DFT results

r2SCAN ΔSCF on HSE06 geometries predicts that an O atom (bonded to 1 Si at 1.60 Å and 1 Hf at 2.00 Å with an angle of 129°; 8.1 Å from the defect's centre; 0.9 Å into the amorphous SiO2 from the other interface) at interstitial H (charge -1; 4.7 Å into the amorphous SiO2 from the interface) in a stack of m-HfO2(001) on a-SiO2 (remark: atoms' shifts narrowly missed their lab check; one small model of the interface) has a core-level O 1s binding-energy shift (relative to the same atom without the defect) of -0.25 eV.
r2SCAN ΔSCF predicts that an O atom (neighbours In at 2.04 Å (which has 4 O), In at 2.10 Å (5 O), In at 2.34 Å (5 O), In at 2.47 Å (6 O); 2.39 Å from the defect) at an O vacancy (charge +2; the missing O was bonded to 3 In and 1 Zn; nearest metals In at 2.3 Å, In at 2.3 Å, In at 2.6 Å, Zn at 2.7 Å and In at 3.3 Å) in amorphous In-Zn-O with In:Zn = 2:1 (remark: not checked against measurements; a learned potential made the glass; includes a lasting rearrangement of the glass; without the cell's charged background, about 0.2 eV higher per unit of positive charge) has a core-level O 1s binding-energy shift (relative to its element's mean in the defect-free film) of 0.39 eV.
r2SCAN ΔSCF on r2SCAN+rVV10 geometries predicts that an O atom (bonded to H and C; donating an H bond to O) of intact adsorbed acetylacetone (enol) on hydroxylated monoclinic HfO2(001) surface (7.6 bridging OH/nm²) (at a coverage of 0.95/nm²) (remark: not checked against measurements; at best metastable, as a reacted form is lower) has a core-level O 1s binding-energy shift (relative to O bonded to H and C in gaseous Hacac) of -0.67 eV, an initial-state part of the O 1s shift (relative to O bonded to H and C in gaseous Hacac) of 0.68 eV and a final-state (screening) part of the O 1s shift (relative to O bonded to H and C in gaseous Hacac) of -1.35 eV.
r2SCAN ΔSCF predicts that an O atom (neighbours Ga at 1.92 Å (which has 4 O), Ga at 2.02 Å (4 O), In at 2.32 Å (6 O), In at 2.41 Å (7 O); 2.63 Å from the defect) at an O vacancy with one H 4.4 Å away (charge +1; as H on metal; the missing O was bonded to 1 In and 2 Ga; the metals nearest to the vacant site are Ga at 2.1 Å, Ga at 2.5 Å, In at 2.7 Å, In at 3.1 Å and Ga at 3.2 Å) in amorphous In-Ga oxide (In:Ga = 2:1) (remark: not checked against measurements; a learned potential made the glass; without the cell's charged background, about 0.2 eV higher per unit of positive charge) has a core-level O 1s binding-energy shift (relative to its element's mean in the defect-free film) of 0.16 eV.
r2SCAN ΔSCF on HSE06 geometries predicts that an O atom (bonded to 1 Ga at 1.89 Å, 1 Zn at 2.07 Å and 1 In at 2.07 Å; 2.8 Å from the defect's centre; 2.5 Å into the amorphous InGaZnO4 from the interface) at an O vacancy with added N (charge -1; at the interface) in a stack of amorphous SiO2 on an amorphous InGaZnO4 substrate (remark: atoms' shifts narrowly missed their lab check; one small model of the interface; includes a wider rearrangement of the stack) has a core-level O 1s binding-energy shift (relative to the mean line inside the amorphous InGaZnO4 without the defect) of -0.69 eV.
r2SCAN ΔSCF on HSE06 geometries predicts that an O atom (bonded to 2 Si at 1.63 Å with an angle of 139°; 2.1 Å from the defect's centre; 4.7 Å into the amorphous SiO2 from the interface at the N face (000-1) of GaN) at an O vacancy (charge 0; 4.1 Å into the amorphous SiO2 from the interface at the N face (000-1) of GaN) in a stack of SiO2 on the polar faces of GaN (remark: atoms' shifts narrowly missed their lab check; one small model of the interface) has a core-level O 1s binding-energy shift (relative to the mean line inside the amorphous SiO2 without the defect) of -0.24 eV.
LAK ΔSCF on r2SCAN geometries gives an O atom (of a hydroxyl; neighbours Ga at 2.06 Å (which has 6 O), Zn at 2.07 Å (4 O), Ga at 2.25 Å (5 O); H at 0.971 Å; 0.97 Å from the defect) at interstitial H (charge +1; as a hydroxyl; nearest metals Ga at 2.3 Å, Zn at 2.3 Å, Ga at 2.6 Å, Ga at 2.7 Å and Ga at 2.8 Å) in amorphous Ga-Zn oxide (Ga:Zn = 5:1) (remark: a learned potential made the glass; includes a lasting rearrangement of the glass; without the cell's charged background, about 0.2 eV higher per unit of positive charge) a core-level O 1s binding-energy shift (relative to its element's mean in the defect-free film) of 1.26 eV.
r2SCAN ΔSCF predicts that an O atom (of a hydroxyl; neighbours Ga at 2.00 Å (which has 5 O), In at 2.22 Å (6 O), In at 2.32 Å (5 O); H at 0.991 Å; 0.99 Å from the defect) at interstitial H (charge +1; as a hydroxyl; nearest metals Ga at 2.5 Å, Ga at 2.6 Å, In at 2.8 Å, Ga at 2.8 Å and In at 2.9 Å) in amorphous In-Ga-O with In:Ga = 1:5 (remark: a learned potential made the glass; without the cell's charged background, about 0.2 eV higher per unit of positive charge) has a core-level O 1s binding-energy shift (relative to its element's mean in the defect-free film) of 1.01 eV.
r2SCAN ΔSCF gives an O atom (neighbours Ga at 1.80 Å (which has 4 O), In at 2.04 Å (5 O), In at 2.13 Å (4 O); 2.54 Å from the defect) at interstitial H (charge -1; as H on metal; nearest metals Zn at 1.8 Å, In at 1.9 Å, Ga at 2.6 Å, Ga at 3.0 Å and In at 3.0 Å) in amorphous oxide with a metal composition of In:Ga:Zn = 3:2:1 (remark: not checked against measurements; a learned potential made the glass; usually not the lowest form at this charge; without the cell's charged background, about 0.2 eV higher per unit of positive charge) a core-level O 1s binding-energy shift (relative to its element's mean in the defect-free film) of -0.10 eV.
r2SCAN ΔSCF gives an O atom (neighbours Zn at 1.94 Å (which has 3 O), Ga at 1.95 Å (4 O), Zn at 2.02 Å (4 O), Zn at 2.14 Å (5 O); 3.47 Å from the defect) at an O vacancy (charge +2; the missing O was bonded to 1 Ga and 3 Zn; nearest metals Zn at 2.3 Å, Zn at 2.4 Å, Zn at 2.7 Å, Ga at 3.0 Å and Ga at 3.5 Å) in amorphous Ga-Zn-O with Ga:Zn = 1:2 (remark: not checked against measurements; a learned potential made the glass; without the cell's charged background, about 0.2 eV higher per unit of positive charge) a core-level O 1s binding-energy shift (relative to its element's mean in the defect-free film) of 0.38 eV.
PBEsol ΔSCF on r2SCAN+rVV10 geometries predicts that an O atom (in C3H11AlNO3; bonded to 2 O) of the adsorbed product of the step O-AlH2(NMe3)* + O3 → O-AlH(NMe3)(OOOH)* (earlier: AlH3(NMe3) binds at O-H and loses H as H2) on (101) face of alpha-cristobalite SiO2 carrying 4.9 hydroxyls per square nanometre as single silanols (at a coverage of 0.61/nm²) (remark: not checked against measurements; the product may have lower forms; less sure, as electrons probably drifted into a level that the hole pulls down) has a core-level O 1s binding-energy shift (relative to O bonded to 2 O in gaseous O3) of -5.57 eV.